Bi6HgO4(AsO4)4 (space group P-1) was studied in r²SCAN, where its mean Bader charge (Bi) equals 2.04 e, its mean Bader charge (Hg) equals 1.18 e, its mean Bader charge (As) equals 2.80 e and its mean Bader charge (O) equals -1.23 e.
Within r²SCAN, Sr8InSn2 (space group C2/m) is found to have a states at Fermi level with spin-orbit coupling of 0.36 per eV per atom.
Within r²SCAN, Ta3NbC2As2 (space group P3m1) (remark: metallic, and in good metals electrons carry most of the heat) is found to have a bulk over shear modulus of 1.67, a longitudinal sound speed of 5.89 km/s, a transverse sound speed of 3.40 km/s, a mean sound speed of 3.77 km/s, a Debye temperature of 463 K and a minimum lattice thermal conductivity of 1.2 W/(m K).
Ba5La3Te8 (space group R-3m) was studied in r²SCAN+rVV10, where its mean Bader basin volume (Ba) equals 29.2 Å³, its mean Bader basin volume (La) equals 25.5 Å³ and its mean Bader basin volume (Te) equals 49.8 Å³.
Within r²SCAN+rVV10, KSmSe2 (space group R-3m) is found to have an electron effective mass of 0.52 electron masses.
LiMgF3 (space group R3c) was studied in r²SCAN, where its mean Bader basin volume (Li) equals 2.9 Å³, its mean Bader basin volume (Mg) equals 4.4 Å³ and its mean Bader basin volume (F) equals 14.0 Å³.
Within r²SCAN+U, CuMg2(PO4)2 (space group P-1) is found to have a mean spins with what they induce (Cu) of 1 μB.
SrPdBi3 (space group Pmn21) was studied in r²SCAN+rVV10, where its interband ε2 (0.5 eV) equals 68, its interband ε2 (0.75 eV) equals 38, its interband ε2 (1 eV) equals 30, its interband ε2 (1.25 eV) equals 27, its interband ε2 (1.5 eV) equals 23 and its interband ε2 (2 eV) equals 18.
ScMgAu2 (space group Fm-3m) was studied in r²SCAN, where its unscreened plasma energy of free electrons equals 6.71 eV, its lowest plasmon equals 10.96 eV, its plasmonic quality −ε1/ε2 at 633 nm equals 1.2, its sunlight absorbed by an opaque piece equals 28 %, its daylight through a 10 nm film equals 49 % and its mean interband ε2 from 800 to 2500 nm equals 27.
Within r²SCAN+rVV10, Na3Bi2USe6 (space group C2/m) is found to have a hole mass (along b) of 30 m_e and a hole mass (at 3° from the normal to the bc plane) of 37 m_e.
C10H16N2S4 (space group P-1) was studied in r²SCAN+rVV10, where its distance to the next valence band equals 0.18 eV.
HfZrPd (space group P4/nmm) was studied in r²SCAN, where its states at Fermi level with spin-orbit coupling equals 0.60 per eV per atom.